the study of adsorption in the RPA (on RPBE's orbitals and structures) gives the (101) face of MgPd6Pb (P4/mmm) a random-phase approximation (RPA) energy of atop-bound H minus that at its lowest-energy alternative site of 0.57 eV.